Computed values

Within r²SCAN+rVV10 on rescaled rev-vdW-DF2 geometries, Zn in place of one Ta atom 3.3 Å below the N-terminated ε-TaN(10-11) surface (remark: the same calculation in rev-vdW-DF2 missed its lab check on pure metals) is found to have a substitution energy (Zn taken from solid Zn, Ta returned to solid Ta) of 3.59 eV.
Ir substituting for one Mo atom 2.3 Å beneath the stepped Mo(321) surface was studied in rev-vdW-DF2 (remark: this method missed its lab check on pure metals), where its substitution energy (Ir taken from solid Ir, Mo returned to solid Mo) equals 0.62 eV and its segregation energy (from the like site 4.0 Å deep, negative if this site is favored) equals 0.38 eV.
Sb_Ti in Ti5Si3(0001) (Si/Ti-terminated, site depth 0.2 Å) was studied in r²SCAN+rVV10 on rescaled rev-vdW-DF2 geometries (remark: the same calculation in rev-vdW-DF2 missed its lab check on pure metals; the slab may have a lower magnetic state; not fully relaxed), where its substitution energy (Sb taken from gaseous SbH3 minus 3/2 H2, Ti returned to solid Ti) equals -1.20 eV and its segregation energy (from the like site 5.1 Å deep, negative if this site is favored) equals -2.61 eV.
Within RPBE on rescaled rev-vdW-DF2 geometries, Sb in place of one Al atom 5.7 Å below the Al-terminated NiAl(100) surface (remark: the same calculation in rev-vdW-DF2 missed its lab check on pure metals; the clean slab may be magnetic) is found to have a substitution energy (Sb taken from gaseous SbH3 minus 3/2 H2, Al returned to solid Al) of 1.16 eV.